First-principles data

crystal & system & method & remark & E$_{LUMO}$ − E$_{vac}$ of the slab after reaction, with any gaseous byproduct removed [eV] \\
\hline
OH-terminated α-cristobalite SiO$_{2}$(101) with 4.9 OH nm⁻² as single silanols & reaction O-Zr(NMe2)3* + H2 → O-ZrH(NMe2)2* + HNMe2 (co-reactant's ligand exchange; following O-H* + Zr(NMe2)4 → O-Zr(NMe2)3* + HNMe2; the grafted Zr is bonded to one O and one OH of the surface), 1.63 nm² surface cell & HSE06-D3(BJ)//r²SCAN+rVV10 & the starting surface has a lower form & -1.04 \\